## Ga3Al4As7 in R3m, R3m order with 43% unlike pairs
DFT-LDA results
remark: doubtful: it includes the strain energy of another functional's geometry
relative energy vs. the R3m ordering with 14% heteroatomic pairs: 1.621 meV atom⁻¹